GaSb (space group F-43m) doped with 5.5×10²⁰ cm⁻³ Se occupying 3.12% of the Sb sublattice, neutral dopants in a periodic supercell, lattice constants fixed at the undoped r2SCAN+rVV10 values, without SOC by TASK on r²SCAN geometries (remark: the same calculation in HSE06 missed its lab check) → computed shift in bandgap energy from the undoped to the doped crystal (host-like band edges) -0.063 eV
AlN:Bi (P63mc, [Bi] = 1.3×10²¹ cm⁻³, 2.78% of N sites), periodic neutral impurities, r2SCAN lattice of the undoped host, spin-orbit coupling neglected by r²SCAN (remark: the same calculation in HSE06 missed its lab check; other states lie between the host-like edges) → computed shift in bandgap energy from the undoped to the doped crystal (host-like band edges) 0.051 eV
GaN:As (P6₃mc) with [As] = 6.1×10²⁰ cm⁻³ (1.39% of N sites), periodic neutral impurities, r2SCAN lattice of the undoped host, spin-orbit coupling neglected by r²SCAN (remark: the same calculation in HSE06 missed its lab check; other states lie between the host-like edges) → computed shift in bandgap energy from the undoped to the doped crystal (host-like band edges) -0.018 eV
antimony-doped Zn2SnO4 (P4122) with Sb substituting on 3.12% of Zn sites (7.7×10²⁰ cm⁻³), neutral dopant in a periodic supercell, site coordinated by 4 O, undoped r2SCAN lattice parameters, site symmetry 2, without SOC by LAK on r²SCAN geometries (remark: the same calculation in HSE06 missed its lab check) → computed shift in bandgap energy from the undoped to the doped crystal (host-like band edges) 0.318 eV
ZnO:Sc (P6₃mc) with [Sc] = 5.9×10²⁰ cm⁻³ (1.39% of Zn sites), periodic neutral impurities, r2SCAN lattice of the undoped host, spin-orbit coupling neglected by TASK on r²SCAN geometries (remark: the same calculation in HSE06 missed its lab check) → computed shift in bandgap energy from the undoped to the doped crystal (host-like band edges) 0.012 eV
In2O3 (Ia-3) with H on 1.04% of the O sites (4.8×10²⁰ cm⁻³), periodic array of neutral dopants, at the undoped r2SCAN lattice, no spin-orbit coupling by LAK on r²SCAN geometries (remark: the same calculation in HSE06 missed its lab check) → computed shift in bandgap energy from the undoped to the doped crystal (host-like band edges) 0.109 eV
BN in the cubic F-43m structure with 6.25% of the N atoms replaced by O (5.3×10²¹ cm⁻³), periodic neutral impurities, r2SCAN lattice of the undoped host, spin-orbit coupling neglected by HSE06 on r²SCAN geometries (remark: this method missed its lab check) → computed shift in bandgap energy from the undoped to the doped crystal (host-like band edges) -0.082 eV
InSb (space group F-43m) doped with 4.5×10²⁰ cm⁻³ Ge occupying 3.12% of the Sb sublattice, neutral dopants in a periodic supercell, lattice constants fixed at the undoped r2SCAN+rVV10 values, without SOC by LAK on r²SCAN geometries (remark: the same calculation in HSE06 missed its lab check) → computed shift in bandgap energy from the undoped to the doped crystal (host-like band edges) -0.035 eV
InSb (space group F-43m) doped with 4.5×10²⁰ cm⁻³ Tl occupying 3.12% of the In sublattice, neutral dopants in a periodic supercell, lattice constants fixed at the undoped r2SCAN+rVV10 values, without SOC by TASK on r²SCAN geometries (remark: the same calculation in HSE06 missed its lab check) → computed shift in bandgap energy from the undoped to the doped crystal (host-like band edges) -0.076 eV
Si-substituted GaAlAs2 (P-4m2, 3.12% of As atoms replaced, dopant density 6.8×10²⁰ cm⁻³), chemically ordered alloy, periodic neutral impurities, r2SCAN lattice of the undoped host, spin-orbit coupling neglected by TASK on r²SCAN geometries (remark: the same calculation in HSE06 missed its lab check) → computed shift in bandgap energy from the undoped to the doped crystal (host-like band edges) -0.073 eV
ZnTe (F-43m) with Sb on 6.25% of the Te sites (1.1×10²¹ cm⁻³), periodic array of neutral dopants, at the undoped r2SCAN+rVV10 lattice, no spin-orbit coupling by HSE06 on r²SCAN geometries (remark: this method missed its lab check) → computed shift in bandgap energy from the undoped to the doped crystal (host-like band edges) -0.142 eV
CdTe (space group F-43m) doped with 4.5×10²⁰ cm⁻³ Br occupying 3.12% of the Te sublattice, neutral dopants in a periodic supercell, lattice constants fixed at the undoped r2SCAN+rVV10 values, without SOC by TASK on r²SCAN geometries (remark: the same calculation in HSE06 missed its lab check) → computed shift in bandgap energy from the undoped to the doped crystal (host-like band edges) -0.061 eV
AlN:Y (P63mc, [Y] = 1.3×10²¹ cm⁻³, 2.78% of Al sites), periodic neutral impurities, r2SCAN lattice of the undoped host, spin-orbit coupling neglected by r²SCAN (remark: the same calculation in HSE06 missed its lab check; other states lie between the host-like edges) → computed shift in bandgap energy from the undoped to the doped crystal (host-like band edges) 0.005 eV
HfS2 in space group P-3m1 doped to 3.1×10²⁰ cm⁻³ with As on the S sublattice (1.04% of sites), non-SOC calculation, bulk layered phase, ordered array of charge-neutral dopants, undoped lattice constants from r2SCAN+rVV10 by TASK on r²SCAN+rVV10 geometries (remark: not checked against measurements; other states lie between the host-like edges) → computed shift in bandgap energy from the undoped to the doped crystal (host-like band edges) -0.016 eV
N-substituted Si3Ge (P-4m2, 2.08% of Ge atoms replaced, dopant density 2.5×10²⁰ cm⁻³), ordered alloy, neutral dopant supercell, cell not relaxed after doping (undoped r2SCAN lattice), m site, no spin-orbit by TASK on r²SCAN geometries (remark: not checked against measurements; another form is close in energy, and other methods may prefer it; other states lie between the host-like edges) → computed shift in bandgap energy from the undoped to the doped crystal (host-like band edges) -0.006 eV
MgZnO2 (Pmc21) with Mo on 3.12% of the Zn sites (6.6×10²⁰ cm⁻³), ordered alloy, periodic array of neutral dopants, at the undoped r2SCAN lattice, site symmetry 1, no spin-orbit coupling by LAK on r²SCAN geometries (remark: the same calculation in HSE06 missed its lab check; another form is close in energy, and other methods may prefer it) → computed shift in bandgap energy from the undoped to the doped crystal (host-like band edges) 0.036 eV